HSE12 run on rhombohedral Pd2PtSe6 (space group R-3) (remark: doubtful: it includes the strain energy of another functional's geometry) finished: excess enthalpy over a mechanical mixture of P-3m1 PdSe2 and P-3m1 PtSe2 = 8.369 meV atom⁻¹